Simulation summary

crystal, symmetry, case, lab value, method, calculated band gap [eV]
tetragonal LiLuF4 (lithium lutetium fluoride), No. 88, -, band gap 11.0 eV (scheelite), r²SCAN0, 11.39
monticellite (calcium magnesium orthosilicate), -, -, -, HSE06 hybrid DFT, 6.52
orthorhombic Cs2Pt (cesium platinide), No. 62, -, -, HSE06 hybrid DFT, 2.47
orthorhombic BeB2C2, No. 59, -, -, HSE06 hybrid DFT, 1.08
AgSbO3, C2/m, -, AgSbO3 (phase not stated): band gap 2.3 eV, DD-r²SCANH with spin-orbit coupling, 2.59
gamma-triphosphorus pentanitride, -, -, "P3N5 (amorphous): optical gap 5.1 eV (film, approximate value)", HSE06 hybrid DFT, 4.13
monoclinic V2KO5, No. 9, -, -, HSE06 hybrid DFT, 3.16
orthorhombic AlTlF6, No. 74, -, -, HSE06 hybrid DFT, 5.14
trigonal CuI (copper(I) iodide), No. 156, -, CuI (F-43m): band gap 2.95 eV (298 K), HSE06 hybrid DFT, 2.96
NaPO2F2, Pnma, -, -, PBE0, 7.94
rhombohedral CoNaK2Cl6, No. 148, -, -, HSE06 hybrid DFT, 3.24
monoclinic Au2CuTlS2, No. 12, -, -, HSE06 hybrid DFT, 1.47
monoclinic PbBa2TeO6, No. 12, -, -, HSE06 hybrid DFT, 3.09
trigonal Al2Se3 (aluminum selenide), No. 144, -, "Al2Se3 (defect wurtzite, P63mc): band gap 3.1 eV (300 K)", HSEsol, 2.74
La2CoO4, Ibam, -, -, r²SCAN+U, 2.04
monoclinic RuCrBaH6, No. 15, -, -, r2SCAN meta-GGA, 0.39
Hf2GeN2S2, R-3m, -, -, DFT (PBE), 0.37
gamma-PdCl2, P21/c, start: r²SCAN, -, GW (G0W0 from r²SCAN), 2.04
tetragonal Ga3KRb, No. 139, -, -, HSE06 hybrid DFT, 0.59
tetragonal Lu2AsS, No. 141, -, -, r2SCAN meta-GGA, 0.00
Cs3CrF5, P4/mbm, -, -, r²SCAN+U, 3.20
trigonal LiNaSiF6, No. 149, -, -, an optimally tuned hybrid, 14.22
cubic NpBa2LiO6, No. 225, -, -, r2SCAN meta-GGA, 1.21
orthorhombic Cd2RaAs2, No. 62, -, -, HSE06 hybrid DFT, 0.51